Computed values

With vdW-DF, we obtain for monoclinic SnSi3O8 in P2/m an effective mass of electrons of 0.47 m0.

Calculations on orthorhombic AgCuO in Cmcm (under biaxial strain of -3% in the (100) plane) with PBE+D3(BJ) yield an effective mass of electrons of 2.88 m0.

Calculations on inverse spinel Mg2SnO4 in Imma (+4.5% shear deformation between [010] and [001]) with DFT (PBE) yield an effective mass of electrons of 0.30 m0.

Calculations on trigonal HfSi3C4 in P3m1 (under 3 GPa pressure) with GFN1-xTB (tight binding) (remark: doubtful) yield an effective mass of electrons of 2.89 m0.

With DFT (LDA), we obtain for Y2CdS4 thiospinel (under biaxial strain of -3% in the (001) plane) an effective mass of electrons of 0.20 m0.

Calculations on cubic Sr2AlBiO6 in Fm-3m (under 6 GPa pressure) with r2SCAN+D3(BJ) yield an effective mass of electrons of 0.25 m0.

Calculations on monoclinic HfSnTi2O8 in P2 with DFT (r2SCAN) yield an effective mass of electrons of 1.36 m0.

Calculations on tetragonal Pb2ZrTiO6 in P4mm (under biaxial strain of -1.2% in the (001) plane) with DFT (LDA) yield an effective mass of electrons of 0.81 m0.

Calculations on rhombohedral ScGaAl2O6 in R3 with DFT (PBEsol) yield an effective mass of electrons of 0.44 m0.

Calculations on orthorhombic Cd2SeSO8 in Amm2 (under biaxial strain of +1.6% in the (001) plane) with GLLB-SC yield an effective mass of electrons of 0.49 m0.

With DFT (PBEsol), we obtain for cubic CdAl2S4 in Fd-3m (using the ZnAl2S4 cell parameters) an effective mass of electrons of 0.44 m0.

Calculations on orthorhombic B3N2P in Imm2 (+0.8% uniaxial deformation along [100]) with DFT (r2SCAN) yield an effective mass of electrons of 0.33 m0.